Calculated properties

1. precursor complex in the gas-phase ligand metathesis of WH3Cl3 with AlH3 giving WH4Cl2 and AlH2Cl, singlet: ωB97M-V//ωB97X-D3(BJ) (remark: not checked against measurements) enthalpy minus the summed enthalpies of the isolated reactants, all at 298 K -113.7 kJ/mol